{"formula": "2×1 H/Si(001) surface with one Sn atom dimerized with the first atom", "case": "reaction H* + H* → H2(g) (recombinative desorption) at neighbouring atoms of two dimers in one row (Si-H and Si-H), 2.36 nm² slab cell", "xc": "HSE06-D3(BJ)//r²SCAN+rVV10", "remark": "not checked against measurements", "reaction energy (to the separated products) [eV]": 2.34, "reaction energy (to the adsorbed products, before desorption) [eV]": 2.26, "desorption energy of the gaseous product [eV]": 0.08}
{"formula": "reaction H2* → 2 H* on Si-terminated C54-TiSi2(111)", "xc": "harmonic transition-state theory on r²SCAN+rVV10//rev-vdW-DF2", "remark": "the same calculation in rev-vdW-DF2 missed its lab check on barriers; DFT didn't follow the whole path", "log10 of the forward rate constant in s⁻¹ (200 °C)": 8.5, "log10 of the forward rate constant in s⁻¹ (300 °C)": 8.6, "log10 of the forward rate constant in s⁻¹ (400 °C)": 8.7, "log10 of the backward rate constant in s⁻¹ (300 °C, per site at unit coverages)": 7.3, "log10 of the reaction probability per collision from the gas (300 °C)": -2.7}
{"formula": "gas-phase dissociative electron attachment e⁻ + AlMe2(Me-amd) → AlMe2⁻ + Me-amd", "case": "Me-amd: N,N'-dimethylacetamidinato", "xc": "r²SCAN-D4//ωB97X-D3(BJ)", "remark": "not checked against measurements", "thermochemical threshold energy at 0 K [eV]": 4.16}
{"formula": "amorphous In-Ga-Zn oxide (In:Ga:Zn = 1:3:2)", "case": "36 Ga atoms, defect-free, quenched sample 2", "xc": "r2SCAN meta-GGA", "remark": "not checked against measurements; a learned potential made the glass", "standard deviation over atoms of the initial-state Ga 1s shift [eV]": 0.20, "lowest initial-state Ga 1s binding-energy shift (relative to their mean) [eV]": -0.45, "highest initial-state Ga 1s binding-energy shift (relative to their mean) [eV]": 0.40}
{"formula": "aqueous cleavage of the Si-O bond of Si(CH(CH3)2)(OH)2-OSiH3 (a cluster model of a low-k film or a silane's monolayer) by HF2⁻", "case": "3 additional explicit water molecules, 1 M etchant, associative mechanism", "xc": "ωB97M-V/SMD//B3LYP-D4", "remark": "this method missed its lab check", "gas-phase electronic part of the Gibbs energy barrier at 25 °C [kJ/mol]": -110.5, "continuum solvation part of the Gibbs energy barrier at 25 °C [kJ/mol]": 94.5, "zero-point part of the Gibbs energy barrier at 25 °C [kJ/mol]": 17.9, "thermal enthalpy part of the Gibbs energy barrier at 25 °C [kJ/mol]": -5.0, "entropic (-TΔS) part of the Gibbs energy barrier at 25 °C [kJ/mol]": 65.6}
{"formula": "hydrogen interstitial (H_i) in a-In-Ga-Zn-O with In:Ga:Zn = 2:1:1", "case": "171-atom model no. 7", "xc": "HISS", "remark": "a learned potential made the glass; the activation energy is too high, to judge by measurements", "long-range migration barrier from the deepest site (charge +1) [eV]": 1.37}
{"formula": "diamond-cubic Ge", "sg": "Fd-3m", "case": "vacancy of Ge next to a vacancy of Ge, at the measured lattice, charge -2, spin 1, about C2h symmetry, nucleus: Ge with 4 Ge at 2.45 to 2.49 Å, 4.41 Å from the atom with the most spin, mean of 2 alike", "xc": "PBEsol on HSE06 geometries", "remark": "the ground state is unsure; probably depends on the cell's size; the isotropic part lacks core polarization", "isotropic ⁷³Ge hyperfine coupling a [MHz]": -3.65, "axial ⁷³Ge hyperfine coupling b (A∥ = a + 2b) [MHz]": 0.01}
{"formula": "hydroxylated β-Ga2O3(010) (5.8 terminal OH/nm², 5.8 bridging OH/nm²)", "case": "surface O atom (bonded to 2 Ga, and to Ga of the adsorbate; 1.7 Å below the adsorbate-free surface's top heavy atom; one of 2 alike) beside the adsorbed product of the step (O)2GaEt* + H2O → (O)2Ga(OH)* + C2H6 (earlier: GaEt3 binds at O-H and loses Et as C2H6, then the grafted group loses Et as C2H6 to another O-H), coverage = 0.73/nm2", "xc": "r²SCAN on r²SCAN+rVV10 geometries", "remark": "the product may have lower forms", "Bader charge of O (ground state) [e]": -1.28, "Bader charge of O (with the core hole, counting its charge) [e]": -0.78, "range of the initial-state O 1s shifts over the like atoms (highest less lowest) [eV]": 0.09}
{"formula": "single gas-phase pair of neutral P and Bi atoms", "case": "zero of energy at infinitely separated atoms, lowest electronic state obtained", "xc": "scalar-relativistic CCSD(T)", "remark": "not checked against measurements", "interaction energy (0.5 Å apart) [eV]": 1831.7, "interaction energy (0.6 Å apart) [eV]": 1047.9, "interaction energy (0.7 Å apart) [eV]": 632.3, "interaction energy (0.8 Å apart) [eV]": 387.1, "interaction energy (0.9 Å apart) [eV]": 241.8}
{"formula": "water-solvated HCN", "case": "singlet, protonated at C; ligand, in any protonation state: cyanide", "xc": "B3LYP-D4/C-PCM with 12 explicit outer waters", "mean number of hydrogen bonds donated to the outer waters": 1, "mean number of hydrogen bonds accepted from the outer waters": 1}
{"formula": "beta-N4Si3", "case": "vacancy-hydrogen pair (V_N–H_i), charge +1, spin 1/2, on the N site with 3 Si at a mean 1.73 Å, about Cs symmetry, nucleus: N with 3 Si at 1.71 to 1.74 Å, 3.8 Å from the atom with the most spin, mean of 2 alike", "xc": "PBEsol on HSE06 geometries", "remark": "this charge is never the stable one", "isotropic ¹⁴N hyperfine coupling a [MHz]": 7.63, "axial ¹⁴N hyperfine coupling b (A∥ = a + 2b) [MHz]": 1.34, "quadrupole coupling eQVzz/h of ¹⁴N [MHz]": -2.05, "net spin on the atom (in its Voronoi cell) [electrons]": 0.025}
{"formula": "single gas-phase pair of neutral C and Cu atoms", "case": "zero of energy at infinitely separated atoms, lowest electronic state obtained", "xc": "scalar-relativistic CCSD(T)", "remark": "not checked against measurements", "interaction energy (0.9 Å apart) [eV]": 34.30, "interaction energy (1 Å apart) [eV]": 20.13, "interaction energy (1.1 Å apart) [eV]": 11.32, "interaction energy (1.2 Å apart) [eV]": 5.732, "interaction energy (1.3 Å apart) [eV]": 2.229, "interaction energy (1.4 Å apart) [eV]": 0.108}